TiTaNbMo₆(010) surface in #42, 13.3-Å-thick slab | PBEsol | vacuum work function: 4.69 eV
Sc₃RhAl₃Sn₂(101̄0) surface in #189, 6.0-Å-thick slab | HSE06 | vacuum work function: 3.95 eV
Ba3Ga2, (110) film, about 12 Å thick | PBEsol | vacuum work function: 2.35 eV
BaScSi(100) surface in #129, 7.2-Å-thick slab | r2SCAN | vacuum work function: 2.74 eV
Mg₂LaPd(110) surface in #63, 11.9-Å-thick slab | optB88-vdW | vacuum work function: 3.65 eV
V₂ZnN(112̄0) surface in #166, 8.6-Å-thick slab | optB88-vdW | vacuum work function: 3.62 eV
ScAu₈Ag₂(100) surface in #12, 21.4-Å-thick slab | HSE06 | vacuum work function: 4.27 eV
LaRhGa3 in I4mm, (100) surface, 8.6 Å film | SCAN+rVV10 | vacuum work function: 4.04 eV
UCuSb₂(100) surface in #129, 8.6-Å-thick slab | optB86b-vdW+SOC | vacuum work function: 4.18 eV
Au3InSb2 in I4/mmm, (100) surface, 7.9 Å film | LDA | vacuum work function: 4.73 eV
ZrTa2WC4 in R3m, (11-20) surface, 6.3 Å film | HSE03 | vacuum work function: 3.87 eV
ZrTiN in C2/m, (010) surface, 9.5 Å film | HSEsol | vacuum work function: 3.13 eV
Mg₃Ga₂Al, film with its surfaces parallel to the (010) planes, ~7 Å thick ({001} of the parent tetragonal lattice) | HSE06 | vacuum work function: 3.56 eV
BaMgAuGa₂(100) surface in #44, 8.9-Å-thick slab | HISS+SOC | vacuum work function: 3.46 eV
LaNiGe2 in Cmcm, (001) surface, 8.4 Å film | LDA | vacuum work function: 4.07 eV
MgCuP(101̄0) surface in #189, 21.7-Å-thick slab | optB86b-vdW (remark: doubtful) | vacuum work function: 3.24 eV
PdNi₄(110) surface in #139, 9.0-Å-thick slab | PBEsol | vacuum work function: 5.06 eV
PtNi2B in Cmcm, (010) surface, 8.3 Å film | MS0 | vacuum work function: 5.30 eV
CeRuSi₃(100) surface in #107, 8.3-Å-thick slab | r2SCAN | vacuum work function: 4.12 eV
Zr₂Co₂Sn, film with its surfaces parallel to the (100) planes, ≈11-Å-thick layer, indices in the ordered crystal's lattice basis | HSE06 | vacuum work function: 3.26 eV
CsIF(001) surface in #139, 10.5-Å-thick slab | PBEsol | vacuum work function: 6.02 eV
RhPt₂B(100) surface in #59, 4.2-Å-thick slab | HSE12s | vacuum work function: 5.03 eV
TiCoAl in I4mm, (100) surface, 8.5 Å film | r2SCAN | vacuum work function: 3.86 eV
Ta₃WSe₈ in #8, two-dimensional crystal, layer count 1 | HSE06+D3(BJ) | vacuum work function: 5.49 eV